crystal	system	functional	remark	thermodynamic threshold energy at 0 K [eV]
electron-induced heterolytic cleavage HfF₄(PH₃) → HfF₃(PH₃)⁺ + F⁻ in the gas phase	-	PBE0-D3(BJ)//ωB97X-D3(BJ)	not checked against measurements	9.63
the gas-phase ion-pair formation e⁻ + COBr → CBr⁺ + O⁻ + e⁻	-	CCSD(T)//ωB97X-D3(BJ)	not checked against measurements	14.75
the gas-phase dissociative electron attachment e⁻ + CH2tBu → CH3C(CH)(CH3)2⁻ + H	parent molecule: neopentyl radical	PBE0-D3(BJ)//ωB97X-D3(BJ)	not checked against measurements	3.98
the gas-phase dissociative electron attachment e⁻ + CrI3 → CrI2⁻ + I	-	B2GP-PLYP-D3(BJ)//ωB97X-D3(BJ)	not checked against measurements; spin-contaminated	-1.26
gas-phase dissociative electron attachment e⁻ + Si(SiMe3)F2 → Si(SiMe3)F⁻ + F	-	B2GP-PLYP-D3(BJ)//ωB97X-D3(BJ)	not checked against measurements	4.52
gas-phase dissociative ionization e⁻ + Mo(CO)4(PMe3) → Mo(CO)3(PMe3) + CO⁺ + 2 e⁻	-	ωB97M-V//ωB97X-D3(BJ)	not checked against measurements	15.77
dissociative electron attachment to gas-phase IBr producing I⁻ and Br	-	CCSD(T)//ωB97X-D3(BJ)	not checked against measurements	-1.26
Cl-loss channel forming SnF₂⁻ in DEA to gaseous SnF₂Cl	-	r2SCAN-D4//ωB97X-D3(BJ)	not checked against measurements	0.62
gas-phase dissociative ionization e⁻ + GaMe(OH2) → GaMe⁺ + H2O + 2 e⁻	-	r2SCAN-D4//ωB97X-D3(BJ)	not checked against measurements	7.96
gas-phase CO⁺ formation via e⁻ + RhH(CO)₃ → RhH(CO)₂ + CO⁺ + 2e⁻	-	B2GP-PLYP-D3(BJ)//ωB97X-D3(BJ)	not checked against measurements	15.61
F-loss channel forming Si(OH)₃⁻ in DEA to gaseous SiF(OH)₃	-	CCSD(T)//ωB97X-D3(BJ)	not checked against measurements	5.74
gas-phase dissociative electron attachment e⁻ + GeMe3F → GeMe3⁻ + F	-	B2GP-PLYP-D3(BJ)//ωB97X-D3(BJ)	not checked against measurements	4.60
reaction NbOCl(g) + e⁻ → NbCl(g) + O⁻(g)	-	CCSD(T)//ωB97X-D3(BJ)	not checked against measurements; some of this molecule's thresholds have a large triples correction	6.28
electron-induced heterolytic cleavage SiCl₂BrI → SiClBrI⁺ + Cl⁻ in the gas phase	-	CCSD(T)//ωB97X-D3(BJ)	not checked against measurements	8.45
electron-impact ion-pair formation from gas-phase HfF₂(NH₃) producing HfF₂⁻ and NH₃⁺	-	ωB97M-V//ωB97X-D3(BJ)	not checked against measurements; the spin-orbit correction may lower a closed shell slightly too much	10.18
gas-phase ion-pair process e⁻ + Nb(SH)₃ → Nb(SH)₂⁺ + SH⁻ + e⁻	-	r2SCAN-D4//ωB97X-D3(BJ)	not checked against measurements; the neutral has a lower form	8.60
dissociative (e,2e) reaction of gas-phase RuOF₂ leading to neutral RuF₂ and the O⁺ ion	-	PBE0-D3(BJ)//ωB97X-D3(BJ)	not checked against measurements	17.75
dissociative (e,2e) reaction of gas-phase RuCl₂(CO)₄ leading to neutral RuCl(CO)₄ and the Cl⁺ ion	-	PBE0-D3(BJ)//ωB97X-D3(BJ)	not checked against measurements	16.01
electron-induced heterolytic cleavage WSCl → WS⁺ + Cl⁻ in the gas phase	-	r2SCAN-D4//ωB97X-D3(BJ)	not checked against measurements	8.75
gas-phase dissociative electron attachment e⁻ + ScCl2(OiPr) → ScCl(OiPr)⁻ + Cl	-	r2SCAN-D4//ωB97X-D3(BJ)	not checked against measurements	4.36
the gas-phase ion-pair formation e⁻ + TiH3 → TiH2⁺ (rearranged) + H⁻ + e⁻	-	PBE0-D3(BJ)//ωB97X-D3(BJ)	not checked against measurements	8.68
reaction GeH₃(OH)(g) + e⁻ → GeH₂(OH)⁺(g) + H(g) + 2e⁻	-	ωB97M-V//ωB97X-D3(BJ)	not checked against measurements	10.95
electron-induced heterolytic cleavage HCOCl → CHCl⁺ + O⁻ in the gas phase	-	B2GP-PLYP-D3(BJ)//ωB97X-D3(BJ)	not checked against measurements	15.38
gas-phase dissociative electron attachment e⁻ + Pd(allyl)(OH) → Pd(OH)⁻ + allyl	-	CCSD(T)//ωB97X-D3(BJ)	not checked against measurements	1.55
the gas-phase dissociative ionization e⁻ + B(tBu)Cl2 → BCl2 + tBu⁺ + 2 e⁻	-	ωB97M-V//ωB97X-D3(BJ)	not checked against measurements	10.81
electron-induced heterolytic cleavage IrCl(PF₃) → Ir(PF₃)⁺ + Cl⁻ in the gas phase	-	B2GP-PLYP-D3(BJ)//ωB97X-D3(BJ)	not checked against measurements	8.15
reaction Y(NH₂)₂(g) + e⁻ → Y(NH₂)(g) + NH₂⁻(g)	-	PBE0-D3(BJ)//ωB97X-D3(BJ)	not checked against measurements	3.22
formation of [GeCl₃]⁻ together with rearranged [OCH₂CF₃]⁺ by electron impact on GeCl₃(OCH₂CF₃)(g)	-	r2SCAN-D4//ωB97X-D3(BJ)	not checked against measurements	7.60
the gas-phase dissociative ionization e⁻ + W(CO)5(NCMe) → W(CO)5 + MeCN⁺ + 2 e⁻	NCMe: acetonitrile	PBE0-D3(BJ)//ωB97X-D3(BJ)	not checked against measurements	13.34
gas-phase dissociative ionization e⁻ + nHexNH2 → NH2CH2CH2CH2CH2⁺ (rearranged) + C2H5 + 2 e⁻	parent molecule: hexylamine	PBE0-D3(BJ)//ωB97X-D3(BJ)	-	8.77
the gas-phase dissociative electron attachment e⁻ + InOBr → InBr + O⁻	-	B2GP-PLYP-D3(BJ)//ωB97X-D3(BJ)	not checked against measurements	0.86
ionizing electron–SnH(CF₃) collision in the gas phase that yields the SnH cation, a neutral CF₃ fragment and 2 free electrons	-	CCSD(T)//ωB97X-D3(BJ)	not checked against measurements	9.68